{"compound": "BaSr₃Pt", "space_group": "I4mm, tetragonal", "method": "r2SCAN+rVV10", "Drude plasma frequency [eV]": 1.45, "root-mean-square Fermi velocity [×10⁵ m/s]": 2.34, "λ × ρ0 [×10⁻¹⁶ Ω m²]": 61.6, "minimum plasma frequency [eV]": 1.37, "ħω_p (max) [eV]": 1.60, "ρ0λ along the best axis [×10⁻¹⁶ Ω m²]": 49.4}
{"compound": "Ba₂Ag₂Te₃", "space_group": "C2/m, monoclinic", "method": "r2SCAN+rVV10", "4d-projected electron count per Ag site in the occupied bands": 9.9, "occupied Ag 4d band centre relative to the VBM [eV]": -3.96, "5p-projected electron count per Ba site in the occupied bands": 6.0, "occupied Ba 5p band centre relative to the VBM [eV]": -13.33, "5s-projected electron count per Te site in the occupied bands": 1.8, "occupied Te 5s band centre relative to the VBM [eV]": -10.53}
{"compound": "Ti₆PtSb₂", "space_group": "P-62m, hexagonal", "method": "r2SCAN", "Drude plasma frequency [eV]": 2.95, "root-mean-square Fermi velocity [×10⁵ m/s]": 2.78, "λ × ρ0 [×10⁻¹⁶ Ω m²]": 16.3, "minimum plasma frequency [eV]": 1.51, "ħω_p (max) [eV]": 4.64, "ρ0λ along the best axis [×10⁻¹⁶ Ω m²]": 6.70}
{"compound": "SrMgRhGe₂", "space_group": "I-4m2, tetragonal", "method": "r2SCAN", "EFG asymmetry parameter η at the Rh site": 0.00, "Vzz at the Ge nucleus [×10²¹ V/m²]": 7.51, "EFG asymmetry parameter η at the Ge site": 0.70, "absolute value of the nuclear quadrupole coupling constant of germanium [MHz]": 35.6, "highest pure quadrupole resonance frequency of germanium [MHz]": 5.69}
{"compound": "Sr₂RhIr₃As₄", "space_group": "P-4m2, tetragonal", "method": "HSE06", "calculated Eg [eV]": 0.00}
{"compound": "InAl₂Cl₈", "space_group": "C2/m, monoclinic", "method": "r2SCAN+rVV10", "ΔHf [eV/atom]": -1.61}
{"compound": "Co₄NiRh₂Pt₂", "space_group": "C2/m, monoclinic", "method": "r2SCAN", "Co spin moment magnitude (with SOC) [μ_B]": 2.17, "Ni spin moment magnitude (with SOC) [μ_B]": 0.87, "Rh spin moment magnitude (with SOC) [μ_B]": 0.89, "Pt spin moment magnitude (with SOC) [μ_B]": 0.38, "total ms (with SOC) [μB per formula unit]": 11.44}
{"compound": "Cu₃(AsO₄)₂", "space_group": "P-1, triclinic", "method": "r2SCAN", "maximum sphere-projected spin moment [μ_B]": 0.69}